DFT results

| compound | system | functional | remark | ground-state intrinsic atomic orbital (IAO) charge on the nitrogen atom [e] |
|---|---|---|---|---|
| Al2O3 on GaN(0001) | N atom (bonded to 1 H at 1.01 Å and 3 Ga at 1.95 to 1.97 Å; bonded to the added H; 1.2 Å into the GaN from the interface at the Ga face (0001) of GaN) at interstitial H (charge +1; 2.2 Å into the GaN from the interface at the Ga face (0001) of GaN) in a stack | HSE06 | one small model of the interface; the glass has partly ordered | -0.79 |